Simulation summary

r2SCAN and r2SCAN+rVV10 run on AgBi2SbS6 (space group R3) finished: maximum Pockels coefficient r_max = 9.21 pm/V, maximum n³r = 342 pm/V, maximum electro-optic figure of merit n³r/ε (ε along the field) = 11.6 pm/V
r2SCAN+rVV10 run on AgInTeS (space group Cc) finished: energy above the ground-state hull = 34 meV/atom, E_coh per atom = 3.27 eV/atom, mass per unit volume = 5.58 g cm⁻³, spin-orbit-corrected formation energy per atom = -0.419 eV/atom